Computed values

Q: What does NEVPT2 give for zinc telluride (ZnTe) [#216]?
A: The energy of Co²⁺'s ⁴T1(F) band is 0.71 eV and the energy of Co²⁺'s ⁴T1(P) band is 2.28 eV.

Task: estimate the NEVPT2 result for defect chalcopyrite cadmium indium telluride.
Answer: energy of Co²⁺'s ⁴T1(F) band 0.707 eV and energy of Co²⁺'s ⁴T1(P) band 2.28 eV